TiWB4 [Immm] by DFT (r2SCAN) => magnetic moment 0.00 μB/atom
LiKO [P4/nmm, #129] by DFT (r2SCAN) => density 2.65 g/cm³, cohesive energy 3.31 eV/atom
PtTh(110) surface [Pm-3m, #221] by DFT (PBE) (remark: perhaps lowered by a distortion) => surface energy 0.83 J/m2
4H polytype of SiC containing 10^20.4 Al dopant atoms/cm³ after growth at 2200 °C in a 10^−0.5 bar hydrogen ambient with anion share 1 by VASP (PBEsol with hybrid band edges) (remark: hydrogen from H2 or its compound with the anion, whichever gives it the lower chemical potential; in holes, at the solubility limit) => log10 of the doping limit per cm³ 18.02
Ti4ScNd3O14 [R-3m, #166] by DFT (r2SCAN) (remark: 4f moments left out) => magnetic moment 0.00 μB/atom
Mg4NdCa2Ge4 [C2/m, #12] by DFT (r2SCAN) (remark: 4f moments left out) => magnetic moment 0.00 μB/atom
Pt8Li4Cs [P-6m2, #187] by DFT (PBE) => volume 20.8 Å³/atom
InP doped to 10^16.72 cm⁻³ with zinc and grown at 1000 °C with the anion chemical potential a fraction 0.48 of the way from the anion-poor to the anion-rich limit by VASP (PBEsol with hybrid band edges) => log10 of the holes per cm³ 16.70, acceptor level 0.0341 eV, supersaturation -1.03 eV